Computed values

When a Ga atom (neighbours O at 1.79, 1.82, 1.94 and 2.06 Å; nearest metal Ga at 2.90 Å; 2.28 Å from the defect) at an O vacancy (charge +2; the missing O was bonded to 2 Ga and 1 Zn; nearest metals Zn at 1.6 Å, Ga at 2.3 Å, Ga at 2.3 Å, Ga at 2.6 Å and Ga at 3.2 Å) in non-crystalline InGaZnO₄ is calculated with HSE06 ΔSCF on r2SCAN geometries (remark: not checked against measurements; a learned potential made the glass; without the cell's charged background, about 0.2 eV higher per unit of positive charge), the core-level Ga 2p binding-energy shift (relative to its element's mean in the defect-free film) is 0.90 eV.